Calculated properties

DFT (r2SCAN) gives monoclinic BiScO₄ (P2/c) a highest principal lattice thermal conductivity (LTC) at room temperature from an r2SCAN phonon BTE calculation of 12.43 W/m·K.
DFT (r2SCAN) predicts that NaCl-type SrO (temperature: 300) has a highest principal lattice thermal conductivity (LTC) at room temperature from an r2SCAN phonon BTE calculation of 13.35 W/m·K, a direction-averaged phonon thermal conductivity of the isotopically pure crystal at room temperature from the Boltzmann transport equation with r2SCAN of 13.40 W/m·K, a 4-phonon to total scattering rate ratio τ_4ph⁻¹/τ_tot⁻¹ for heat-carrying modes at room temperature (r2SCAN) of 12.1 %, a Λ at κ_cum/κL = 0.5 (r2SCAN phonon BTE, 300 K) of 99.1 nm, a r2SCAN-BTE κl ∥ a at room temperature of 13.35 W/m·K and a lattice thermal conductivity along the b axis at room temperature (BTE, r2SCAN) of 13.35 W/m·K. Experiment gives it a thermal conductivity of 11 W/(m K) (rocksalt, 270 K).
r²SCAN+rVV10 predicts that monoclinic AgMg₂InS₄ (Cm) has a highest principal lattice thermal conductivity (LTC) at room temperature from an r2SCAN phonon BTE calculation of 2.36 W/m·K.
r²SCAN+rVV10 gives rhombohedral CdAlBiTe (R3m) a highest principal lattice thermal conductivity (LTC) at room temperature from an r2SCAN phonon BTE calculation of 6.44 W/m·K.